r2SCAN meta-GGA run on tetragonal CoPdZn₆ (P4/mmm), substitutional Au impurity at the Pd site (Au_Pd), substitution level 1/4 finished: D(E) averaged from about 0.4 eV below to about 0.4 eV above EF = 0.475 states/eV per atom
WC run on Ba4Au5Ge3 (Cm) finished: D(E) averaged from about 0.4 eV below to about 0.4 eV above EF = 0.394 states/eV per atom
r2SCAN meta-GGA run on Hf4GaC3 (P63/mmc), B substituting for C (site 2 of 2), 1 in 18 finished: D(E) averaged from about 0.4 eV below to about 0.4 eV above EF = 0.192 states/eV per atom
HSE06 hybrid DFT run on D019 Mg₃Y finished: D(E) averaged from about 0.4 eV below to about 0.4 eV above EF = 0.617 states/eV per atom
r2SCAN meta-GGA run on cubic triiron silicide (Fm3̄m), substitutional Au impurity at the Si site (Au_Si), substitution level 1/8 finished: D(E) averaged from about 0.4 eV below to about 0.4 eV above EF = 0.773 states/eV per atom, near-EF spin polarization = -49.05 %, total spin moment per cell = 55.84 μ_B, largest single-site spin moment (m_max) = 2.704 μ_B
DFT (PBEsol) run on monoclinic Sr₃CaRu₂O₉ (P2₁/c), substitutional Ba impurity at the Sr site (Ba_Sr) (site 3 of 3), substitution level 1/12 (remark: not the ground state; doubtful: the moment doesn't fit the electron count, so bands are partly filled on this k-mesh) finished: D(E) averaged from about 0.4 eV below to about 0.4 eV above EF = 0.335 states/eV per atom, near-EF spin polarization = 41.03 %, total spin moment per cell = 17.25 μ_B, largest single-site spin moment (m_max) = 1.503 μ_B
r2SCAN meta-GGA run on orthorhombic Sr₂Cu₄ZnSi₃ (C222), substitutional Ge impurity at the Si site (Ge_Si) (4-fold site), substitution level 1/9 finished: D(E) averaged from about 0.4 eV below to about 0.4 eV above EF = 0.381 states/eV per atom
AM05 run on tetragonal Y₂IrRh (P4/mmm) finished: D(E) averaged from about 0.4 eV below to about 0.4 eV above EF = 0.430 states/eV per atom
r2SCAN meta-GGA run on tetragonal Ti₃MnRh₂ (P4/mmm), substitutional Zr impurity at the Ti site (Zr_Ti) (14-fold site), substitution level 1/12 finished: D(E) averaged from about 0.4 eV below to about 0.4 eV above EF = 0.697 states/eV per atom
DFT (PBEsol) run on rhombohedral Mg₃Zn₈Al (R3m), substitutional Ge impurity at the Al site (Ge_Al), substitution level 1/4 (remark: doubtful) finished: D(E) averaged from about 0.4 eV below to about 0.4 eV above EF = 0.270 states/eV per atom
r2SCAN meta-GGA run on tetragonal WPt₆Au (P4/mmm), substitutional Ga impurity at the Au site (Ga_Au), substitution level 1/4 finished: D(E) averaged from about 0.4 eV below to about 0.4 eV above EF = 0.614 states/eV per atom
rev-vdW-DF2 run on orthorhombic Sc₄AgAl₃ (Pmmm) finished: D(E) averaged from about 0.4 eV below to about 0.4 eV above EF = 0.712 states/eV per atom
DFT (PBEsol) run on tetragonal Zr₂NbPt₉ (P4/mmm), substitutional Zn impurity at the Pt site (Zn_Pt) (site 2 of 4), substitution level 1/18 (remark: doubtful: the average over energy may be far from the value at the Fermi level itself, and can even change the other way) finished: D(E) averaged from about 0.4 eV below to about 0.4 eV above EF = 0.797 states/eV per atom
DFT (PBEsol) run on tetragonal La₄Co₂PdAuC₂ (I4/mmm) finished: D(E) averaged from about 0.4 eV below to about 0.4 eV above EF = 0.568 states/eV per atom, shear modulus (VRH average) = 38.77 GPa, E_VRH = 103.5 GPa, highest zone-center phonon frequency of the computed cell = 813.5 cm⁻¹, polycrystalline Poisson's ratio ν (Hill average) = 0.335, longitudinal wave velocity of the polycrystalline aggregate = 4.331 km s⁻¹
DFT (PBEsol) run on Heusler Co₂MnGa (Fm3̄m), substitutional W impurity at the Ga site (W_Ga), substitution level 1/8 finished: D(E) averaged from about 0.4 eV below to about 0.4 eV above EF = 0.573 states/eV per atom, near-EF spin polarization = 62.26 %, total spin moment per cell = 35.01 μ_B, largest single-site spin moment (m_max) = 2.867 μ_B
HSE06 hybrid DFT run on hexagonal SrRh₆Ge₃Si (P6̄m2) finished: D(E) averaged from about 0.4 eV below to about 0.4 eV above EF = 0.288 states/eV per atom